Calculated properties

formula, system, theory, remark, defect level (+1/0) measured from the valence band edge of monoclinic HfO₂ [eV]
(V_O + H) near the interface of amorphous SiO₂ with overlying monoclinic HfO₂(001), 0.8 Å from interface 2 in m-HfO₂, hybrid DFT (HSE06), one site in one model; this method missed its lab check, 4.93